Computed values

PET-OMat-S (machine-learned potential) run on ZnBa2O3 (No. 71), uniaxial ε_[100] = +2%, ε⊥ = 0 finished: strain energy per atom = 2.470 meV/atom, axial stress under uniaxial loading (tensile positive) = 2.138 GPa